- LaMg2GaSi (I4mm): r²SCAN per-atom electron population of the occupied Ga(4p) states 2.9, occupied Ga 4p band center relative to the Fermi level -2.27 eV, per-atom electron population of the occupied Si(3p) states 3.5, occupied Si 3p band center relative to the Fermi level -2.66 eV